Computed values

We ran r2SCAN+U on LiCrGe2O6 [P21/c] and found that its conduction-band effective mass 11° off the bc-plane normal is 2.0 m₀, its me* along b is 2.9 m₀ and its electron effective mass along a direction 11° from [001] is 5.2 m₀.

When Ba3CuPu2O9 [C2/m] is calculated with r2SCAN meta-GGA, the me* along b is 16 m₀.